Computed values

AsNaO₄Zn (P6₃) by DFT-r2SCAN -> second-order elastic constant C11 97.4 GPa, second-order elastic constant C12 45.3 GPa, second-order elastic constant C13 18.1 GPa, second-order elastic constant C33 55.9 GPa, second-order elastic constant C44 20.8 GPa